crystal & space group & system & theory & remark & isotropic component of the aluminum-27 hyperfine interaction [MHz] & b(²⁷Al) = (A∥ − A_iso)/2 [MHz] \\
\hline
wurtzite AlN & P63mc & C on N's site next to C on N's site, charge +1, spin 1/2, about Cs symmetry, nucleus: Al with 2 N at 1.82 Å and 2 C at 1.87 to 1.97 Å, 1.87 Å from the atom with the most spin & DD-PBE0 on HSE06 geometries & this charge is never the stable one; the isotropic part lacks core polarization & -13.1 & -0.87 \\
α-Al2O3 & R-3c & Ta_i defect, charge -1, spin 1, about C1 symmetry, nucleus: Al with 6 O at 1.82 to 1.98 Å, 5.03 Å from the atom with the most spin & DD-PBE0 on HSE06 geometries & this charge is never the stable one; the ground state is unsure; the isotropic part lacks core polarization & 9.28 & 0.63 \\